Computed values

1. La₂Ca₂Sb₂N (I4/mmm, No. 139): r2SCAN+rVV10 ΔHf -1.41 eV/atom
2. Cs₃Np₃ZrS₈ (cesium neptunium zirconium sulfide) (R3̄m, No. 166): r2SCAN+rVV10 ΔHf -1.92 eV/atom
3. RbSnVCl₆ (rubidium tin vanadium chloride) (P312, No. 149): r2SCAN+U+rVV10 ΔHf -1.52 eV/atom
4. CuCd₂NpO₆ (copper cadmium neptunium oxide) (C2/m, No. 12): r2SCAN+U ΔHf -1.95 eV/atom
5. Cu₃Au₄Al intermetallic (I4/mmm, No. 139): r2SCAN ΔHf -0.16 eV/atom
6. OsI₂F₂ (Cmmm, No. 65): r2SCAN+rVV10 ΔHf -0.95 eV/atom
7. Ti3AuC2 (P63/mmc): r2SCAN ΔHf -0.85 eV/atom
8. Na₂BF₅ (I4₁/amd, No. 141): r2SCAN ΔHf -3.08 eV/atom
9. Tl₂MnCr₂Te₆ (thallium manganese chromium telluride) (C2/m, No. 12): r2SCAN+rVV10 ΔHf -0.40 eV/atom
10. Cu₃AsTe₄ (Pmn2₁, No. 31): r2SCAN+rVV10 ΔHf -0.03 eV/atom
11. Mg₆Rh₅In intermetallic (Immm, No. 71): r2SCAN ΔHf -0.49 eV/atom
12. CuMnFeO₄ (copper manganese iron oxide) (P4₁22, No. 91): r2SCAN+U ΔHf -1.53 eV/atom
13. Sc₂Rh₃Ir₃B₄ (scandium rhodium iridium boride) (P2/m, No. 10): r2SCAN ΔHf -0.70 eV/atom
14. Sr₁₂RhPd₆ intermetallic (R3̄, No. 148): r2SCAN ΔHf -0.38 eV/atom
15. TcLiO₂F₄ (P4̄2₁m, No. 113): r2SCAN+rVV10 ΔHf -2.27 eV/atom
16. ordered Pd₇Ga₀.₅Al₀.₅ (P4/mmm, No. 123): r2SCAN ΔHf -0.29 eV/atom